Calculated properties

Compound & Space group & System & Functional & Calculated band-gap energy [eV] \\
\hline
Ba₂SrCa & R3m, No. 160 & - & HSE06 & 0.0 \\
Zr₃O & - & slab model of the (112̄0) surface, thickness ~11 Å, Ti replacing the outermost Zr atoms & HSE06 & 0.0 \\
MgHgZnCdS4 & Cm & - & HSE06 & 2.0 \\
Cs₂ZnSnTe₄ (100) surface & I4̄2m, No. 121 & 4.5 Å slab & PBEsol & 1.5 \\